First-principles data

* NiCN2 [R-3m]: HSE06 computed E_g^dir 3.67 eV
* Sr14Nb6O29 [P1]: HSE06 computed E_g^dir 5.14 eV, computed band gap including spin-orbit coupling 5.07 eV, crystallographic density D_x 4.88 g/cm³, ΔE vs. competing phases 41 meV/atom
* BaTb2MgO5 [Pnma, no. 62]: HSE06 (remark: 4f levels left out) computed E_g^dir 4.96 eV
* ordered Mg0.2Zn0.8Te [P3m1, no. 156]: HSE06 computed E_g^dir 2.23 eV, computed band gap including spin-orbit coupling 1.92 eV
* orthorhombic Ca2Si: HSE06 computed E_g^dir 0.71 eV; vs experimental value: band gap = 0.9 eV (298 K)
* Sr2Zn3O5 [Immm, no. 71]: HSEsol computed E_g^dir 2.45 eV, crystallographic density D_x 5.97 g/cm³
* Y3AlO6 [Cmc21, no. 36]: HSE06 computed E_g^dir 6.22 eV
* CoTeO3 [Pnma, no. 62]: r²SCAN+U+rVV10 computed E_g^dir 2.83 eV